First-principles data

- CaRhBi (Pnma), (100) surface, 10.9 Å film: HSE06 (remark: doubtful: this k-mesh is coarse for a metal) WF 4.0 eV
- Sc₂Ru₃Al (Cmmm, no. 65), (100) surface, 10.8 Å thick film: r2SCAN WF 4.3 eV
- Sc₆Zr₂Ag (P-62m, no. 189), (10-10) surface, 21.8 Å thick film: HSE06 WF 3.6 eV
- ZrSn₂Se₆, P substitutional on Se (P_Se) in a sheet, 1 of 24 replaced: r2SCAN WF 6.0 eV
- MgPd₈ (I4/mmm, no. 139), (100) surface, 12.4 Å thick film: PBEsol WF 4.8 eV
- Y₈FeGa₂ (C2/m, no. 12), (110) surface, 9.5 Å thick film: HSE06 WF 3.1 eV
- Co₂Pd₂Ni₅ (C2/m, no. 12), (100) surface, 5.1 Å thick film: HSE06 WF 4.2 eV
- Sc4FeCo3 (I4/mmm), (100) surface, 4.3 Å film: PBEsol WF 3.3 eV